Simulation summary

formula & symmetry & system & functional & remark & result \\
\hline
Al3 Ru2 & I4/mmm, #139 & Y diffusing by the vacancy mechanism, substituting for Al, as a complex with a vacant Al site & RPBE on r²SCAN geometries & not checked against measurements & E_b(solute–vacancy), with E_b > 0 for attraction 0.34 eV \\
cyclo-C(CHO)CHCHCHCH_ads at the Rh(100) surface & - & - & rev-vdW-DF2 & this method missed its lab check & ΔE_f (vs. H2O(g), CH4(g), H2(g)) 4.66 eV \\
N1 Ta2 & P-31m, #162 & Sb diffusing by the vacancy mechanism, substituting for Ta, as a complex with a vacant Ta site & optB86b-vdW on r²SCAN geometries & not checked against measurements; the host rearranges differently round the pair and the lone vacancy & E_b(solute–vacancy), with E_b > 0 for attraction 1.39 eV \\
wurtzite GaN & - & F-Fe pair (F_{i}–Fe_{Ga}), lowest formation energy configuration for each q & DD-r²SCAN & not checked against measurements & lowest principal value of the defect elastic dipole, q = -1, Fermi energy at the valence-band maximum (expansion positive) 11.1 eV; intermediate principal component of the defect elastic dipole in charge state -1, Fermi energy at the valence-band maximum, positive for a defect that expands the host 11.4 eV; largest principal value of the elastic dipole tensor in charge state -1 with the Fermi level at the VBM (positive for lattice expansion) 13.9 eV \\